According to r²SCAN, a (103)-oriented surface of tetragonal LaRh2Si2 (I4/mmm, No. 139) (outermost layer Rh, subsurface Si) has a vacuum work function of 3.66 eV. According to r2SCAN+rVV10 with HSE06 band edges, the point defect V_{Te} in monoclinic BiIn3Te6 (P2_1/m, No. 11) (2e position (0.21, 0.25, 0.57), grown under conditions most conducive to this defect) (remark: further charges may be stable) has a formation energy (EF = Eg/2) of 0.96 eV. At the HSE level, a (011)-oriented surface of orthorhombic Ba3Al2As4 (Pnma, No. 62) (outermost layer Ba, subsurface As, from the bulk band edges) shows a CBM depth below vacuum of 2.17 eV. At the r²SCAN level, a (110)-oriented surface of monoclinic K3H5P4O14 (C2/c, No. 15) (outermost layer H (out of KHPO2), subsurface a half-occupied layer of O, HPO, K, O, O, O, a half-occupied layer of O, HPO, KPO2 (out of KHPO2) and O) shows an out-of-plane displacement of outer hydrogen atoms (positive away from the slab centre) of -0.67 Å. At the r2SCAN with HSE06 band edges level, the point defect N_{S} in hexagonal La3CuSiS7 (P6_3, No. 173) (direct coordinates 0.12 0.59 0.28, Wyckoff symbol 6c) shows a ZPL position for electron capture by a center of charge 0 of 2.02 eV, a relaxation energy for electron capture in charge state 0 of 0.35 eV, an average vibrational quantum for electron capture by a centre of charge 0 of 25 meV, a HR factor S, lower limit (e⁻ capture, charge state 0) of 14.2, a configuration-coordinate crossing-point barrier for electron capture by the 0 charge state of 1.99 eV and an emission peak energy for radiative electron capture in charge state 0 of 1.67 eV. At the r2SCAN+U level, a (110)-oriented surface of monoclinic Ba2Ni3O8 (C2/m, No. 12) (outermost layer O, subsurface O and Ba, from the bulk band edges) shows a CBM depth below vacuum of 3.17 eV. According to r2SCAN+rVV10 with HSE06 band edges, the point defect V_{Tm} in rhombohedral CsTmS2 (R-3m, No. 166) (at the chemical potential limit most favorable to the defect) (remark: further charges may be stable) has a formation energy (charge -3, Fermi level at VBM) of 7.66 eV. According to r2SCAN+rVV10 with HSE06 band edges, the point defect N_{Se} in orthorhombic BaIn2Se4 (Fddd, No. 70) (32h position, fractional coordinates 0.0, 0.09, 0.25, optimal growth conditions for forming this defect) has a formation energy (EF = Eg/2) of 2.78 eV.